DFT results

Within transition-state theory on optB88-vdW//r2SCAN+rVV10, the reaction O-H* + SiMe(NMe2)3 → O-SiMe(NMe2)2* + HNMe2 (SiMe(NMe2)3 = tris(dimethylamino)(methyl)silane) on a-SiO2 slab with 4.1 surface OH per nm² (1.45 nm² cell, gas at 10 Pa) (remark: r2SCAN+rVV10 missed its lab check on sticking probabilities; one patch of a glass that a learned potential made; the slab has a lower form) is found to have a log10 of the site-normalised net rate (s⁻¹) at 150 °C, parallel reactions not considered of 2.4, a log10 of the site-normalised net rate (s⁻¹) at 250 °C, parallel reactions not considered of 1.4, a log10 of the site-normalised net rate (s⁻¹) at 350 °C, parallel reactions not considered of 0.5 and a log10 of the site-normalised net rate (s⁻¹) at 450 °C, parallel reactions not considered of -0.1.